Calculated properties

We ran r²SCAN+SOC on rhombohedral CdTiN2 (R-3m, No. 166) and found that its hole mass (harmonic mean over directions) is 0.341 m_e.
We ran r²SCAN on RbLi2F3 (Immm) (remark: doubtful) and found that its hole mass (harmonic mean over directions) is 2.307 m_e.
When orthorhombic Mg2Zn3O5 (Imm2, No. 44) is calculated with PBEsol+U (remark: doubtful), the hole mass (harmonic mean over directions) is 1.298 m_e.
We ran WC on LaLuTa2O8 (C2) and found that its hole mass (harmonic mean over directions) is 1.911 m_e.
We ran WC on K2SiF2Cl4 (C2/m) (remark: doubtful) and found that its hole mass (harmonic mean over directions) is 1.394 m_e.
When orthorhombic PbCdTe2 (Pmc2_1, No. 26) is calculated with r²SCAN, the hole mass (harmonic mean over directions) is 0.466 m_e.
We ran rVV10 on rhombohedral LuFClI (R3m, No. 160) (remark: doubtful) and found that its hole mass (harmonic mean over directions) is 0.598 m_e.
When rhombohedral Zn3HgS2Se2 (R3m, No. 160) is calculated with r²SCAN, the hole mass (harmonic mean over directions) is 0.310 m_e.